First-principles data

NbSi2(10-12) slab with one Zn atom substituted at the Nb site 3.3 Å below its Si-terminated surface
functional: r²SCAN+rVV10 on rescaled rev-vdW-DF2 geometries
remark: the same calculation in rev-vdW-DF2 missed its lab check on pure metals
energy to replace one niobium atom with zinc using the elemental solids as reservoirs: 3.39 eV
segregation energy relative to the equivalent site 4.1 Å below the surface (negative if this site is favored): -0.53 eV

elementary step MoO2(CH3)I* + * → MoO2I* + CH3* on Mo(110)
functional: optB88-vdW//rev-vdW-DF2
remark: the same calculation in rev-vdW-DF2 missed its lab check; the barrier may be too low, as DFT didn't follow the whole path
reaction barrier measured from the adsorbed reactant: 0.31 eV